According to DFT (r2SCAN), CdZnTe2 [R3m] (biaxially strained by -2.25% in the (0001) plane) (remark: doubtful: it includes the strain energy of another functional's geometry) has an energy difference ΔE with respect to the unstrained lattice of 25.67 meV/atom. At the rigid-ion Morse (force field) level, TiGeO4 [Pmmm] (uniaxially strained by -2% along [100]) shows an energy difference ΔE with respect to the unstrained lattice of 5.445 meV/atom and a σ (uniaxial, tension positive) of -8.927 GPa. At the PBE+D3(BJ) level, Hf2ZrS6 [C2/m] (-4.5% biaxial strain in the (001) plane) shows an energy difference ΔE with respect to the unstrained lattice of 31.50 meV/atom and a mean in-plane normal stress in the tension-positive convention of -5.559 GPa. At the DFT (PBEsol) level, YScN2 [C2/m] (uniaxially strained by +1.6% along [100]) shows an energy difference ΔE with respect to the unstrained lattice of 3.265 meV/atom and a σ (uniaxial, tension positive) of 5.282 GPa. According to DFT (PBE), Ga2Al2As3Bi [Pm] (-1.5% biaxial strain in the (001) plane) has an energy difference ΔE with respect to the unstrained lattice of 4.752 meV/atom and a mean in-plane normal stress in the tension-positive convention of -1.971 GPa. According to PET-MAD-S 1.6 (machine-learned potential), Al2PAs [P-4m2] (sheared by +3% between the [001] and [110] axes) has an energy difference ΔE with respect to the unstrained lattice of 3.251 meV/atom and a stress in shear of 1.667 GPa. According to rigid-ion Morse (force field), CaSrTi2O6 [Amm2] (-3% biaxial (001) strain at constant perpendicular cell length) (remark: doubtful) has an energy difference ΔE with respect to the unstrained lattice of 30.30 meV/atom and a mean in-plane normal stress in the tension-positive convention of -14.86 GPa. According to DFT (PBEsol), MoRe6Co [P-6m2] (biaxially strained by +2% in the (11-20) plane) has an energy difference ΔE with respect to the unstrained lattice of 20.43 meV/atom and a mean in-plane normal stress in the tension-positive convention of 11.20 GPa. At the MACE-MPA-0 (machine-learned potential) level, Cd6S5Se [P3m1] (biaxially strained by +0.8% in the (10-10) plane) shows an energy difference ΔE with respect to the unstrained lattice of 0.729 meV/atom and a mean in-plane normal stress in the tension-positive convention of 0.543 GPa. According to PW91, RuCoAl2 [I4/mmm] (uniaxially strained by +2% along [100]) has an energy difference ΔE with respect to the unstrained lattice of 4.415 meV/atom and a σ (uniaxial, tension positive) of 5.551 GPa. At the DFT (LDA) level, YSc2InN4 [I-4m2] (-1% biaxial strain in the (001) plane) shows an energy difference ΔE with respect to the unstrained lattice of 3.164 meV/atom and a mean in-plane normal stress in the tension-positive convention of -4.243 GPa. At the PET-OMat-S+D3(BJ) (machine-learned potential) level, In2Ga5AlN8 [Cm] (biaxially strained by +1.5% in the (100) plane) shows an energy difference ΔE with respect to the unstrained lattice of 5.899 meV/atom and a mean in-plane normal stress in the tension-positive convention of 4.984 GPa. According to PET-OMat-S (machine-learned potential), RuNiGe2 [Pmc2_1] (+2.4% biaxial (001) strain at constant perpendicular cell length) has an energy difference ΔE with respect to the unstrained lattice of 15.89 meV/atom and a mean in-plane normal stress in the tension-positive convention of 6.984 GPa. According to DFT (PBE), Cu2InAlSe4 [I-4] (-3% uniaxial strain along [100]) (remark: doubtful: it includes the strain energy of another functional's geometry) has an energy difference ΔE with respect to the unstrained lattice of 5.794 meV/atom. According to RPBE, Zn2SeTe [P-4m2] (biaxially strained by +0.5% in the (100) plane) has an energy difference ΔE with respect to the unstrained lattice of 0.227 meV/atom and a mean in-plane normal stress in the tension-positive convention of 0.445 GPa. At the PET-OMat-S (machine-learned potential) level, HfZrNbN3 [P3m1] (biaxially strained by +0.5% in the (0001) plane) shows an energy difference ΔE with respect to the unstrained lattice of 0.621 meV/atom and a mean in-plane normal stress in the tension-positive convention of 1.745 GPa. According to DFT (PBEsol), KLaSn2O6 [P4/mmm] (+3% biaxial strain in the (001) plane) has an energy difference ΔE with respect to the unstrained lattice of 21.43 meV/atom and a mean in-plane normal stress in the tension-positive convention of 8.357 GPa. According to DFT (PBEsol), Cd4S2SeTe [R3m] (+2% biaxial strain in the (0001) plane, other dimensions held) has an energy difference ΔE with respect to the unstrained lattice of 7.009 meV/atom and a mean in-plane normal stress in the tension-positive convention of 2.178 GPa. At the PET-MAD-S 1.6 (machine-learned potential) level, ZrMoN2 [P-6m2] (-1.5% biaxial strain in the (0001) plane) shows an energy difference ΔE with respect to the unstrained lattice of 8.330 meV/atom and a mean in-plane normal stress in the tension-positive convention of -8.112 GPa. At the MS2 level, alpha-magnesium antimonide (biaxially strained by -1% in the (11-20) plane) shows an energy difference ΔE with respect to the unstrained lattice of 1.277 meV/atom and a mean in-plane normal stress in the tension-positive convention of -0.785 GPa. At the DFT (r2SCAN) level, wurtzite AlN [P63mc] (+3% biaxial strain in the (0001) plane) shows an energy difference ΔE with respect to the unstrained lattice of 26.50 meV/atom and a mean in-plane normal stress in the tension-positive convention of 12.92 GPa. According to PET-OMat-S (machine-learned potential), CdNiO2 [R-3m] (+2.4% biaxial (0001) strain at constant perpendicular cell length) has an energy difference ΔE with respect to the unstrained lattice of 13.75 meV/atom and a mean in-plane normal stress in the tension-positive convention of 7.450 GPa. According to PET-OMat-S (machine-learned potential), PtCoO2 [R-3m] (+3% uniaxial strain along [0001]) has an energy difference ΔE with respect to the unstrained lattice of 14.40 meV/atom and a σ (uniaxial, tension positive) of 14.38 GPa. According to PET-OMAD-S+D3(BJ) (machine-learned potential), HfSnS4 [P-3m1] (uniaxial ε_[11-20] = +1.6%, ε_⊥ = 0) has an energy difference ΔE with respect to the unstrained lattice of 2.236 meV/atom and a σ (uniaxial, tension positive) of 2.124 GPa. At the GFN1-xTB (tight binding) level, SnGe9Si6 [P3m1] (uniaxial ε_[0001] = +1%, ε_⊥ = 0) shows an energy difference ΔE with respect to the unstrained lattice of 1.034 meV/atom and a σ (uniaxial, tension positive) of 1.367 GPa. According to r2SCAN+rVV10, PtCo7Ge7Si [Cm] (biaxially strained by -2% in the (010) plane) has an energy difference ΔE with respect to the unstrained lattice of 7.301 meV/atom and a mean in-plane normal stress in the tension-positive convention of -3.996 GPa. At the DFT (PBE) level, stannite Ag2ZnSnTe4 (uniaxially strained by -3% along [001]) shows an energy difference ΔE with respect to the unstrained lattice of 2.284 meV/atom and a σ (uniaxial, tension positive) of -0.698 GPa. At the CHGNet 0.3.0+D3(BJ) (machine-learned potential) level, bismuth sulfide (Bi2S3) [R-3m] (uniaxially strained by -2% along [11-20]) shows an energy difference ΔE with respect to the unstrained lattice of 0.123 meV/atom and a σ (uniaxial, tension positive) of -0.070 GPa. According to PET-OMat-S+D3(BJ) (machine-learned potential), HfSnS2Se2 [P3m1] (biaxially strained by +1.5% in the (0001) plane) has an energy difference ΔE with respect to the unstrained lattice of 4.926 meV/atom and a mean in-plane normal stress in the tension-positive convention of 2.094 GPa. At the DFT (PBEsol) level, KCs3BrICl2 [P4/mmm] (sheared by +1.5% between the [001] and [100] axes) shows an energy difference ΔE with respect to the unstrained lattice of 0.105 meV/atom and a stress in shear of 0.051 GPa. At the PET-OMat-S (machine-learned potential) level, RuCo2Ni2Si10 [R3m] (-3% uniaxial strain along [1-100]) shows an energy difference ΔE with respect to the unstrained lattice of 4.186 meV/atom and a σ (uniaxial, tension positive) of -3.445 GPa. According to DFT (PBE), Cs2GeCl3I3 [R3m] (uniaxial ε_[0001] = +1.5%, ε_⊥ = 0) has an energy difference ΔE with respect to the unstrained lattice of 0.310 meV/atom and a σ (uniaxial, tension positive) of 0.174 GPa.